Calculated properties

compound  system  theory  remark  result
F-43m InSb containing 4.5×10²⁰ cm⁻³ of Se_Sb defects (3.12% of Sb sites)  periodic array of neutral dopants, at the undoped r2SCAN+rVV10 lattice, no spin-orbit coupling  TASK on r²SCAN geometries  not checked against measurements  band velocity relative to the undoped band's (corrected for the array's band folding, at the Fermi surface) 0.92; spectral weight kept by the unfolded band (at the Fermi surface) 89 %; share of the band on Se (at the Fermi surface) 3.6 %; share of the band on the replaced atom before doping (at the Fermi surface) 1.6 %
beryllium-doped germanium (Fd-3m) with a substitutional dopant concentration of 3.4×10²⁰ cm⁻³ (0.781 at.%)  periodic array of neutral dopants, at the undoped r2SCAN lattice, no spin-orbit coupling, conduction band edge taken at L  LAK on r²SCAN geometries  not checked against measurements  band velocity relative to the undoped band's (corrected for the array's band folding, at the Fermi surface) 0.99; spectral weight kept by the unfolded band (at the Fermi surface) 86 %; share of the band on Be (at the Fermi surface) 2.2 %; share of the band on the replaced atom before doping (at the Fermi surface) 0.8 %
rutile GeO2 (P42/mnm) doped with F on 3.12% of the O sites (2.2×10²¹ cm⁻³)  periodic array of neutral dopants, at the undoped r2SCAN lattice, no spin-orbit coupling  LAK on r²SCAN geometries  not checked against measurements  band velocity relative to the undoped band's (corrected for the array's band folding, at the Fermi surface) 0.99; spectral weight kept by the unfolded band (at the Fermi surface) 96 %; share of the band on F (at the Fermi surface) 1.3 %; share of the band on the replaced atom before doping (at the Fermi surface) 1.4 %
c-SrTiO3:La (Pm-3m) with La_Sr on 6.25% of Sr sites, 1.0×10²¹ cm⁻³  periodic array of neutral dopants, at the undoped r2SCAN lattice, no spin-orbit coupling  HSE06 on r²SCAN geometries  not checked against measurements; forms that distort the whole host were lower  band velocity relative to the undoped band's (corrected for the array's band folding, at the Fermi surface) 1; spectral weight kept by the unfolded band (at the Fermi surface) 99 %; share of the band on La (at the Fermi surface) 0.3 %; share of the band on the replaced atom before doping (at the Fermi surface) 0.1 %
Cl-doped GaN (P63mc, 1.39% of N sites substituted, 6.1×10²⁰ cm⁻³)  periodic array of neutral dopants, at the undoped r2SCAN lattice, no spin-orbit coupling  LAK on r²SCAN geometries  not checked against measurements  band velocity relative to the undoped band's (corrected for the array's band folding, at the Fermi surface) 0.99; spectral weight kept by the unfolded band (at the Fermi surface) 93 %; share of the band on Cl (at the Fermi surface) 0.4 %; share of the band on the replaced atom before doping (at the Fermi surface) 0.9 %
GaP (F-43m) with B on 3.12% of the Ga sites (7.7×10²⁰ cm⁻³)  periodic array of neutral dopants, at the undoped r2SCAN lattice, no spin-orbit coupling  LAK on r²SCAN geometries  not checked against measurements  band velocity relative to the undoped band's (corrected for the array's band folding, conduction band, at the level that one electron per dopant would reach) 0.95; spectral weight kept by the unfolded band (conduction band, at the level that one electron per dopant would reach) 83 %; share of the band on B (conduction band, at the level that one electron per dopant would reach) 3.0 %; share of the band on the replaced atom before doping (conduction band, at the level that one electron per dopant would reach) 1.9 %
F-43m InSb containing 4.5×10²⁰ cm⁻³ of Hg_In defects (3.12% of In sites)  periodic array of neutral dopants, at the undoped r2SCAN+rVV10 lattice, no spin-orbit coupling  TASK on r²SCAN geometries  not checked against measurements  band velocity relative to the undoped band's (corrected for the array's band folding, at the Fermi surface) 1; spectral weight kept by the unfolded band (at the Fermi surface) 92 %; share of the band on Hg (at the Fermi surface) 2.6 %; share of the band on the replaced atom before doping (at the Fermi surface) 0.6 %
InGaZnO4 (R3m) containing 3.1×10²¹ cm⁻³ of Ge_Zn defects (25% of Zn sites)  crystal with Ga and Zn in separate layers, periodic array of neutral dopants, at the undoped r2SCAN lattice, site symmetry m, no spin-orbit coupling  LAK on r²SCAN geometries  not checked against measurements; the host is distorted throughout the cell  band velocity relative to the undoped band's (corrected for the array's band folding, conduction band, at the level that one electron per dopant would reach) 0.89; spectral weight kept by the unfolded band (conduction band, at the level that one electron per dopant would reach) 70 %; share of the band on Ge (conduction band, at the level that one electron per dopant would reach) 4.8 %; share of the band on the replaced atom before doping (conduction band, at the level that one electron per dopant would reach) 2.0 %
silicon-doped diamond (Fd-3m, 0.781% of C sites substituted, 1.4×10²¹ cm⁻³)  periodic array of neutral dopants, at the undoped r2SCAN lattice, no spin-orbit coupling  LAK on r²SCAN geometries  not checked against measurements  band velocity relative to the undoped band's (corrected for the array's band folding, conduction band, at the level that one electron per dopant would reach) 1; spectral weight kept by the unfolded band (conduction band, at the level that one electron per dopant would reach) 95 %; share of the band on Si (conduction band, at the level that one electron per dopant would reach) 1.7 %; share of the band on the replaced atom before doping (conduction band, at the level that one electron per dopant would reach) 0.8 %
4H-SiC (space group P6₃mc) in which Be replaces 2.78% of the C atoms (1.3×10²¹ cm⁻³)  periodic array of neutral dopants, site beside 4 Si (quasi-cubic), at the undoped r2SCAN lattice, site symmetry 3m, no spin-orbit coupling  TASK on r²SCAN geometries  not checked against measurements; another form is close in energy, and other methods may prefer it  band velocity relative to the undoped band's (corrected for the array's band folding, valence band, at the level that one hole per dopant would reach) 0.96; spectral weight kept by the unfolded band (valence band, at the level that one hole per dopant would reach) 72 %; share of the band on Be (valence band, at the level that one hole per dopant would reach) 0.6 %; share of the band on the replaced atom before doping (valence band, at the level that one hole per dopant would reach) 2.0 %
F-43m InSb containing 2.3×10²⁰ cm⁻³ of Ge_Sb defects (1.56% of Sb sites)  periodic array of neutral dopants, at the undoped r2SCAN+rVV10 lattice, no spin-orbit coupling  LAK on r²SCAN geometries  not checked against measurements  band velocity relative to the undoped band's (corrected for the array's band folding, at the Fermi surface) 0.99; spectral weight kept by the unfolded band (at the Fermi surface) 98 %; share of the band on Ge (at the Fermi surface) 1.7 %; share of the band on the replaced atom before doping (at the Fermi surface) 1.2 %
F-43m BAs containing 5.7×10²⁰ cm⁻³ of Be_B defects (1.56% of B sites)  periodic array of neutral dopants, at the undoped r2SCAN lattice, no spin-orbit coupling  LAK on r²SCAN geometries  not checked against measurements  band velocity relative to the undoped band's (corrected for the array's band folding, at the Fermi surface) 0.97; spectral weight kept by the unfolded band (at the Fermi surface) 93 %; share of the band on Be (at the Fermi surface) 2.2 %; share of the band on the replaced atom before doping (at the Fermi surface) 0.7 %